Calculated properties

formula & symmetry & case & functional & formation energy [eV] \\
\hline
VW$_2$B$_2$ & P4/mbm & neutral interstitial hydrogen (H$_{\mathrm{i}}$), supercell size: 30 atoms, reference: pure elements & r2SCAN+SOC & 0.96 \\